{"compound": "bare Ru(0001) versus methylated amorphous SiO2 (a model of SiOCH), with 2.8 Si-CH3 and 1.4 OH per nm²", "system": "initial uptake of bis(ethylcyclopentadienyl)ruthenium after the inhibitor N,N-dimethylaniline (100 Pa; a full layer wherever it stays), 10 Pa precursor partial pressure", "method": "transition-state theory on rev-vdW-DF2//r2SCAN+rVV10 (no better than guessing on published processes)", "remark": "this method missed its lab check on sticking probabilities; first steps on ideal surfaces, not a film's selectivity; one patch of a glass that a learned potential made; the limits are for a further step that takes 1 s or no time; the slab may have a lower form; this approach missed its lab check on selectivity; uptake on Ru(0001) is rough; uptake on SiOCH may be too high", "minimum log10 ratio of the uptake rate on Ru(0001) to that on SiOCH at 150 °C": 5.7, "upper limit of log10 of the uptake rate on Ru(0001) over that on SiOCH at 150 °C": 8.6}